First-principles data

crystal	system	functional	remark	result
dissociation of adsorbed Si2H6 into 2 adsorbed SiH3 on Mo(110) at an O precoverage of 8.0 nm⁻²	1.12 nm² cell	harmonic transition-state theory on rev-vdW-DF2	this method missed its lab check on clean surfaces' barriers; the layer rearranges into a higher form than its reference, and a lower one may exist; an adsorbate has partly split; an adsorbed state may be short-lived; it may split as it lands	log10 k_f(200 °C) in s⁻¹ 7.0; log10 k_f(300 °C) in s⁻¹ 8.1; log10 k_f(400 °C) in s⁻¹ 8.8
the reaction CH3C(C)C(CH)O* → CH3C(C)CO* + CH* on Ru(0001)	-	harmonic transition-state theory on optB88-vdW//rev-vdW-DF2	the same calculation in rev-vdW-DF2 missed its lab check on barriers	log10 k_f(200 °C) in s⁻¹ 8.5; log10 k_f(300 °C) in s⁻¹ 9.3; log10 k_f(400 °C) in s⁻¹ 9.9; log10 of the reverse rate coefficient in s⁻¹ per surface site at 300 °C, for unit coverages of the reacting species 4.2